Simulation summary

r2SCAN+rVV10 predicts that Mg/Hf co-substituted wurtzite Al0.75Sc0.25N with cation-site fractions of 2.08% Mg and 2.08% Hf (stress-free, one quasi-random Al34Sc12HfMgN48 cell, uniform polarization reversal through the layered hexagonal structure) has a mean anion shift relative to the cation sublattice of 1.085 Å and a Z* of an anion averaged over its travel of -3.00 e.
TASK on r2SCAN geometries predicts that CdTe (F-43m) with Cu replacing 6.25% of the Cd atoms (9.0×10²⁰ cm⁻³) (periodic array of neutral dopants, at the undoped r2SCAN+rVV10 lattice, no spin-orbit coupling) (remark: not checked against measurements) has a mean energy of the second-lowest minority-spin Cu d level in the valence band (above the valence band edge) of -0.330 eV, a bottom of the second-lowest minority-spin Cu d level in the valence band (above the valence band edge) of -0.530 eV, a top of the second-lowest minority-spin Cu d level in the valence band (above the valence band edge) of -0.040 eV, a filling of the second-lowest minority-spin Cu d level in the valence band of 88 % and a share on Cu of the second-lowest minority-spin Cu d level in the valence band of 39 %.
optB88-vdW//rev-vdW-DF2 predicts that SiHI2 adsorbate on Ni/Si-terminated NiSi(111) with a preadsorbed iPr-amd density of 1.3 nm⁻² (1.54 nm² cell, iPr-amd: N,N'-diisopropylacetamidinate) (remark: the same calculation in rev-vdW-DF2 missed its lab check on clean surfaces) has a reaction energy to form it from the gases HI, SiH4 and H2 of -2.67 eV.
r2SCAN-D4//ωB97X-D3(BJ) predicts that the gas-phase dissociative electron attachment e⁻ + RuH(hfac)(CO)2 → Ru(hfac)(CO)2 + H⁻ (hfac: hexafluoroacetylacetonato) (remark: not checked against measurements) has a thermodynamic threshold (T = 0 K) of 2.18 eV.